First-principles data

We ran PBEsol on Sb substituting for Ge (site 3 of 4) in Pt2GeSi (Pm) (25% Sb) and found that its N(E) within ~0.4 eV of E<sub>F</sub> is 0.301 states/eV per atom.

We ran PBE on the (110) surface of Li2CuGe (F-43m) (4.2 Å film) and found that its mean nearest-neighbour (NN) spacing is 2.448 Å, its height difference between the highest and lowest nuclei in the film is 2.662 Å and its minimum atomic pair distance r<sub>min</sub> is 2.353 Å.

When Mg<sub>2</sub>Cd<sub>3</sub>ZnTe<sub>6</sub> (C222) is calculated with PET-OMat-S (machine-learned potential), the ΔH<sub>f</sub> is -0.60 eV per atom.

We ran vdW-DF-C09 on Al substituting for Ni in Ni2SiO4 (Fd-3m) (1 in 8) and found that its total spin moment per cell is 13 Bohr magnetons and its maximum local spin moment is 1.520 Bohr magnetons.